Computed values

| formula | symmetry | system | method | remark | result |
|---|---|---|---|---|---|
| Mo | Im3̄m, #229 | Si-Cl complex formed by replacing two Mo atoms with one Si and one Cl, periodic simulation cell of 108 sites | r²SCAN | not checked against measurements; may not be converged with the k-mesh; only an order of magnitude, with no vibrational entropy | equilibrium log₁₀[c_pair/(c1 c2)] in dilute solution at 100 °C (c1 and c2 for unpaired atoms, all concentrations per host atom) 1.6; equilibrium log₁₀[c_pair/(c1 c2)] in dilute solution at 400 °C (c1 and c2 for unpaired atoms, all concentrations per host atom) 1.3 |
| C-type Y₂O₃ | - | Mn-for-Y substitution, Y site, CN = 6 (O), d_avg = 2.28 Å, M = 4 μB (q = 0), 5 μB (q = -1) | DD-r2SCAN | the host also self-traps holes; such values missed their lab check | luminescence band width at 0 K for capture of a hole by the defect with charge -1 0.53 eV |
| low-cristobalite SiO₂(101) carrying 4.9 single (Q³) SiOH groups per 100 Å² | - | reaction O-H* + Si2Cl6 + NMe3 → O-Si(SiCl3)Cl2* + NMe3·HCl (first ligand exchange; SiCl3 = trichlorosilyl), calculated in a cell of 1.63 square nanometers | r2SCAN+rVV10 | not checked against measurements; other bonds change too | ΔE from infinitely separated reactants to infinitely separated products -1.32 eV; reaction energy from isolated reactants to adsorbed products (before desorption) -2.73 eV; energy of desorption of the volatile reaction product 1.41 eV |
| V_Si near the SiO₂/4H-SiC(11̄00) interface | - | depth 0.2 Å on the 4H-SiC side of interface 2, 3C+1O coordination | r²SCAN | one site in one model; the same calculation in HSE06 missed its lab check | effective electron correlation energy, U_eff, of the defect in charge state -3 0.52 eV |
| InP | F4̄3m, #216 | In-site Ni at the In core of the 90° Lomer dislocation, Burgers vector 1/2⟨110⟩, line along ⟨110⟩, glide plane (001), core structure: 5/7 ring, one defect per 16.7 Å of line | HSE06 on r2SCAN geometries | not checked against measurements; includes the potential of a charged line, which depends on the cell; the crystal between the cell's cores is strongly sheared | charge transition level ε(+1/0) at the dislocation core, relative to the bulk VBM 0.78 eV |
| elementary step CoH(PF₃)₄(ads) + H(ads) → Co(PF₃)₄(ads) + H₂(ads) on CoSi(100) (Co/Si termination) precovered with 10.2 H atoms/nm² | - | 1.56 nm² of surface per periodic cell | optB88-vdW//rev-vdW-DF2 | the same calculation in rev-vdW-DF2 missed its lab check on clean surfaces' barriers; the clean surface's cell may differ in width | TS energy shift, covered minus clean surface, gas-referenced 0.59 eV |
| pre-reaction complex of the gas-phase protolysis Ta(CH₃)Cl₂F₂ + HF → TaCl₂F₃ + CH₄ | - | calculated as a singlet | r2SCAN-D4//ωB97X-D3(BJ) | not checked against measurements | relative enthalpy ΔH at 298 K (isolated reactants taken as zero) -23.1 kJ/mol |
| substitutional N on the O site in amorphous Ga-Zn-O (Ga:Zn = 2:1) | - | average over sites | HSE06 (relaxed in HSE06) | a learned potential made the glass; not checked against measurements, and a related check on crystals missed | effective correlation energy U 0.09 eV |
| Ag diffusion along the coincidence interface of Cu(111) with bcc Ta(110) | - | near-coincidence match 14:10, rotated through 10.2°, Ta layer strained in plane by 3.1% and -2.7% | GGA-PBEsol | the same calculation in r2SCAN missed its lab check; an idealized interface | energy of Ag in the substitutional position above its ground-state configuration there 0.00 eV; relative energy of the substitutional Ag–vacancy pair on Cu sites, referenced to the most stable Ag state there 0.51 eV |
| amorphous-phase InGaZnO₄ | - | O atom (bonded to 3 In and 1 Zn; 3.39 Å from the defect) at an O vacancy with one H 2.7 Å away (charge -1; as H on metal; the missing O was bonded to 1 In and 2 Zn; the metals nearest to the vacant site are Zn at 1.2 Å, Zn at 1.8 Å, In at 2.3 Å, Ga at 2.9 Å and Ga at 2.9 Å) | r²SCAN | not checked against measurements; a learned potential made the glass; metals trap two of the electrons, and in HSE06 such forms are almost never as stable as charge +1; without the cell's charged background, about 0.2 eV higher per unit of positive charge; with the core hole its sign may differ | initial-state O 1s core-level binding energy shift relative to the O average in the defect-free film 0.12 eV; initial-state O 1s core-level binding energy shift relative to the same atom in the defect-free structure 0.00 eV |
| α-In₂Se₃-type monolayer Ga₂S₂Se (S-Ga-S-Ga-Se, bottom to top) | - | polarization-flipped form with the fourfold metal on top, at the lattice of the polar form with the fourfold metal at the bottom | LDA | not checked against measurements | ΔE relative to the polar phase 31.20 meV per 5-atom cell; electrostatic potential difference (top vacuum minus bottom vacuum) 1.650 V |
| Si | Fd3̄m, #227 | Ru replacing Si at a full screw dislocation, Burgers vector 1/2⟨110⟩, line along ⟨110⟩, core structure: glide set, reconstructed with a double period, one defect per 15.4 Å of line | r²SCAN | this method missed its lab check | Eb to the dislocation (Eb > 0 attractive), EF − E_VBM = 0.21 eV 0.16 eV; Eb to the dislocation (Eb > 0 attractive), EF − E_VBM = 0.57 eV 0.42 eV |
| gaseous MoOCl4 | - | name: tetrachlorooxomolybdenum | G0W0@ωB97X-D3(BJ)//ωB97X-D3(BJ) | not checked against measurements | vertical ionization energy from occupied level 1 (counted from the HOMO, degenerate levels as one) 11.0 eV; vertical ionization energy from occupied level 2 (counted from the HOMO, degenerate levels as one) 11.8 eV; vertical ionization energy from occupied level 3 (counted from the HOMO, degenerate levels as one) 12.3 eV; vertical ionization energy from occupied level 4 (counted from the HOMO, degenerate levels as one) 12.9 eV; vertical ionization energy from occupied level 5 (counted from the HOMO, degenerate levels as one) 13.4 eV; vertical ionization energy from occupied level 6 (counted from the HOMO, degenerate levels as one) 14.4 eV |
| reaction Ir(hfac)(CO)2* + H* → Ir(CO)2* + Hhfac* on Ir(211) precovered with 5.5 H per nm² | - | 1.82 nm² cell, Hhfac: hexafluoroacetylacetone (enol), hfac: hexafluoroacetylacetonate | RPBE//rev-vdW-DF2 | - | activation barrier from reactants adsorbed at infinite separation 0.77 eV |
| CF₄(ads) on freestanding ML-WS₂ | - | coverage 0.72 × 10¹⁴ cm⁻², molecular state | ωB97M-V//r2SCAN+rVV10 | not checked against measurements | adsorption energy, defined as E(adsorbate/surface) − E(surface) − E(free adsorbate) -0.20 eV |
| Zn₂SnO₄ (P₄₁₂₂) with 25% Ta substitution for Sn (3.1×10²¹ cm⁻³) | - | non-SOC calculation, ordered array of neutral impurities, host at its undoped r2SCAN lattice constants | HSE06 on r2SCAN geometries | not checked against measurements | mean height above the valence-band top of the Ta d level resonant with the conduction band 5.72 eV; lower edge of the Ta d level in the conduction band relative to the VBM 5.24 eV; maximum energy of the Ta d band within the conduction band (VBM = 0) 6.09 eV; electron occupancy of the resonant Ta d level in the CB 0.0 %; Ta character of the Ta d level in the conduction band 63 % |
| Pd2Si | P-62m | Na migration by the vacancy mechanism, on Pd's site, paired with a vacancy of Pd, rich limits set by the pure elements or spontaneous vacancies, ignoring other compounds | optB86b-vdW on r2SCAN geometries | the same calculation in r2SCAN missed its lab check; diffusion in real samples may be far faster | diffusion activation energy at the equilibrium vacancy concentration under Pd-rich conditions 2.76 eV; diffusion activation energy at the equilibrium vacancy concentration under Si-rich conditions 1.75 eV |
| freestanding ZrO₂ membrane with (1̄11) faces and 6 cation layers, derived from the monoclinic P21/c polymorph | - | 2 H₂O per face per 44 Å² cell, with 2 La substituting Zr and 1 O vacancy in the same cell, dopants in cation layer 2 | LDA on r2SCAN+rVV10 geometries | not checked against measurements; sensitive to the arrangement of H | ΔE_vac(doped) − ΔE_vac(undoped) with ΔE_vac taken as dopant-side face minus far face -0.42 eV |
| amorphous In-Ga-Zn oxide (In:Ga:Zn = 2:1:2) | - | Zn atom (bonded to 4 O; 3.81 Å from the defect) at an O vacancy holding one H (charge +1; as H on metal; the missing O was bonded to 1 In, 1 Ga and 1 Zn; nearest metals Ga at 1.9 Å, Zn at 2.2 Å, Zn at 2.7 Å, In at 3.0 Å and Ga at 3.7 Å) | r²SCAN | such values missed their lab check; a learned potential made the glass; the sign means little, as η is near 1 | ⁶⁷Zn quadrupole coupling constant (C_Q) 21.7 MHz; electric field gradient asymmetry parameter 0.92 |
| ZrO₂(1̄11) (monoclinic, hydroxylated, bridging OH at 4.5 nm⁻²) | - | surface O atom (bonded to Zr, and to Hf of the adsorbate; accepting an H bond from O; 0.4 Å above the adsorbate-free surface's top heavy atom) beside the adsorbed product of the step O-Hf(NMe2)3* + H2O → O-Hf(NMe2)2(OH)* + HNMe2 (earlier: Hf(NMe2)4 binds at O-H and loses NMe2 as HNMe2), θ = 0.75 nm⁻² | HSE06 ΔSCF on r2SCAN+rVV10 geometries | its lab check passed, but had no case like this; the product may have lower forms | O 1s binding energy (referenced to the vacuum level of the adsorbate-free surface, calibrated to one measured line) 534.56 eV; oxygen 1s core-electron binding energy shift (ΔCEBE) from the same level in the substrate -0.07 eV |
| indium gallium oxide (amorphous, 1 In per 5 Ga) | - | H atom (neighbours Ga at 1.62 Å (which has 3 O), Ga at 1.86 Å (3 O); nearest O at 2.53 and 2.63 Å) at an O vacancy holding two H (charge +2; as one H on metal and a hydroxyl; the missing O was bonded to 1 In and 2 Ga; nearest metals Ga at 1.8 Å, Ga at 1.9 Å, In at 2.5 Å, Ga at 3.2 Å and Ga at 3.6 Å) | r²SCAN | such values missed their lab check, which had only other elements; a learned potential made the glass | C_Q(²H) 0.075 MHz; electric field gradient asymmetry parameter 0.25 |
| (0001) face of ruthenium with 25% of its hcp hollows filled by oxygen in a 2×2 superstructure | - | N atom (bonded to C and Mo) of intact adsorbed Mo(NtBu)2(NMe2)2, θ = 0.57 nm⁻² | PBEsol ΔSCF on r2SCAN+rVV10 geometries | its lab check passed, but had no case like this | binding energy of the N 1s photoemission line (zero at the Fermi level, calibrated using one measured line) 397.37 eV |
| amorphous InGaZnO_x (In/Ga/Zn molar ratio 2/1/3) | - | 12 Ga atoms, melt-quench model no. 5, without defects | r²SCAN | not checked against measurements; a learned potential made the glass | initial-state Ga 1s core-electron binding energy (CEBE) relative to the mean of all Ga atoms, averaged across the 9 with bonds to 4 O -0.01 eV; initial-state Ga 1s core-electron binding energy (CEBE) relative to the mean of all Ga atoms, averaged across the 3 with bonds to 5 O 0.03 eV |
| indium gallium oxide (amorphous, 1 In per 1 Ga) | - | O atom (of a hydroxyl; neighbours In at 2.11 Å (which has 5 O), In at 2.12 Å (6 O); H at 0.973 Å; 0.97 Å from the defect) at interstitial H (charge +1; as a hydroxyl; nearest metals In at 2.7 Å, In at 2.7 Å, In at 2.8 Å, Ga at 3.0 Å and Ga at 3.4 Å) | r²SCAN | not checked against measurements; a learned potential made the glass; without the cell's charged background, about 0.2 eV higher per unit of positive charge; with the core hole its sign may differ | initial-state O 1s core-level binding energy shift relative to the O average in the defect-free film 0.47 eV; initial-state O 1s core-level binding energy shift relative to the same atom in the defect-free structure 1.23 eV |